In the lab, SiTe (amorphous) shows an optical gap of 1.24 eV (mobility edge to mobility edge transition, pump-probe reflectivity). With DFT-r2SCAN, we obtain for SiTe (space group R3m) a theoretical E_g of 0.00 eV.
When BaAl2O4 (P63) is measured, the band gap is 5.8 eV (approximate). Calculations on BaAl2O4 (space group Pnma) with DFT-HSE06 yield a theoretical E_g of 4.41 eV.
With r2SCAN+rVV10, we obtain for Ti2CN (space group R-3m) a theoretical E_g of 0.00 eV.
Calculations on MnGa7Ta8F48 (space group P1) with PBE0 yield a theoretical E_g of 2.67 eV.
With r2SCANh, we obtain for Mg2InSbN4 (space group Pmn21) a theoretical E_g of 2.22 eV.
With DFT-HSE06, we obtain for LaCuSe2 (space group P21/c) a theoretical E_g of 1.73 eV.
Calculations on Th2Ir2Si (space group C2/c) with DFT-r2SCAN yield a theoretical E_g of 0.00 eV.
With DFT-HSE06, we obtain for CaNb2O6 (space group Pm-3) a theoretical E_g of 3.24 eV.
With DFT-r2SCAN, we obtain for Rh2AlSi2 (space group P-3m1) a theoretical E_g of 0.00 eV.
With r2SCAN+rVV10, we obtain for Cs2AgNbSe4 (space group Fddd) a theoretical E_g of 2.10 eV.
Calculations on LiNbO2 (space group P63/mmc) with DFT-HSE06 yield a theoretical E_g of 2.40 eV.
With r2SCAN+rVV10, we obtain for Hf3ZrO (space group Cm) a theoretical E_g of 0.00 eV.
Calculations on VNi4Zn3 (space group P4/mmm) with DFT-r2SCAN yield a theoretical E_g of 0.00 eV.
Calculations on Ti35Al14C21P (space group R3) (nonmagnetic calculation) with DFT-r2SCAN yield a theoretical E_g of 0.00 eV.
Calculations on KSmP2S6 (space group P21) with DFT-HSE06 (remark: 4f levels left out) yield a theoretical E_g of 3.50 eV.
Calculations on AgMg2InSe4 (space group Pmn21) with an optimally tuned hybrid with spin-orbit coupling yield a theoretical E_g of 2.83 eV.